Simulation summary

Task: estimate the r²SCAN+rVV10 result for CF2 on fluorinated α-Al2O3(0001), bridging F density 15.3 × 10¹⁴ cm⁻² (associative (non-dissociative) adsorption at 0.73 nm⁻²).
Answer: shortest nonbonded distance from adsorbate C to surface F 3.07 Å and largest change in C-F bond length on adsorption 0.001 Å